| Crystal | Symmetry | Method | Result |
|---|---|---|---|
| F₇Fe₂Rb₃ | #139 | r2SCAN+U | ΔE_f -2.8 eV atom⁻¹ |
| CaNi₃Sb₃Y₂ | #156 | DFT-PBE | ΔE_f -0.8 eV atom⁻¹ |
| Mn₃Sb₂ | #132 | r2SCAN+rVV10 | ΔE_f -0.1 eV atom⁻¹ |
| MgP₂Zn₂ | #186 | DFT-r2SCAN | ΔE_f -0.5 eV atom⁻¹ |
| t-sodium thioantimonate | - | an optimally tuned hybrid (PBE-based, with a spin-orbit correction) | theoretical E_g^dir − E_g (optimally tuned hybrid) 0.00 eV |
| potassium chromite | #186 | DFT-PBE | largest local moment 2.39 μ_B; magnetic polarization J 0.00 T; lowest energy among non-FM spin configurations, referenced to FM -27 meV per magnetic atom |
| Sr2Cu3Fe3O8 | P-3 | DFT-r2SCAN | calculated density 4.22 g/cm3; decomposition energy (negative if stable) 169 meV per atom; E_coh 4.83 eV atom⁻¹ |
| F₃PtTl | #221 | DFT-HSE06 | theoretical E_g (direct) 2.82 eV |
| PrZn2 | P6/mmm | DFT-PBE | ΔE_f -0.3 eV atom⁻¹ |
| PtRb₂Se₂ | #71 | r2SCAN+rVV10 | average volume per atom 29 Å³ per atom |
| CI₂La₃ | #12 | r2SCAN+rVV10 | average volume per atom 30 Å³ per atom |
| ZrMn5Zn3Sn | Cm | r2SCAN+rVV10 | calculated density 7.20 g/cm3; decomposition energy (negative if stable) 105 meV per atom; E_coh 3.28 eV atom⁻¹; N(E_F) 0.47 per eV per atom |
| F₄LuRb | #174 | DFT-r2SCAN | calculated density 6.53 g/cm3; decomposition energy (negative if stable) 104 meV per atom; E_coh 5.28 eV atom⁻¹ |
| ordered K₀.₅Na₀.₅O | #98 | DFT-r2SCAN | ΔE_f -0.9 eV atom⁻¹ |
| BBaO₄Y | #187 | DFT-r2SCAN | net magnetization 0.0 μB/atom |
| CuNiO₂ | #141 | DFT-r2SCAN | ΔE_f -0.9 eV atom⁻¹ |
| Al₃Cs₄F₁₃ | #123 | DFT-r2SCAN | calculated density 4.48 g/cm3; E_coh 4.80 eV atom⁻¹ |
| GdK₂O₆U | #225 | r2SCAN+U | calculated density 5.88 g/cm3; decomposition energy (negative if stable) 96 meV per atom; N(E_F) 0.43 per eV per atom |
| MnInO3 | P63/mmc | PBEsol+DMFT at 600 K, paramagnetic | largest unscreened (instantaneous) local moment along one axis within DMFT 3.95 μ_B; maximum persistent local magnetic moment along one axis in the paramagnetic state (DMFT) 3.9 μ_B; theoretical energy gap of the paramagnetic state from dynamical mean-field theory 1.2 eV |
| iron antimonate | #88 | r2SCAN+U | max. AM spin splitting 0.30 eV; mean altermagnetic spin-splitting energy ⟨ΔE⟩ 0.043 eV; energy by which the lowest altermagnetic ordering is favored over its best non-AM competitor 31.3 meV per magnetic atom |
| HgO₃V | #62 | r2SCAN+U | calculated density 8.97 g/cm3; decomposition energy (negative if stable) 198 meV per atom |
| lithium tetraselenophosphate | #121 | DFT-r2SCAN | calculated density 3.31 g/cm3; decomposition energy (negative if stable) 22 meV per atom; E_coh 3.17 eV atom⁻¹ |
| CdZn3Te4 | P-4m2 | DFT-HSE06 | theoretical E_g (direct) 1.96 eV |
| B₂MoTi | #26 | DFT-r2SCAN | average volume per atom 10 Å³ per atom |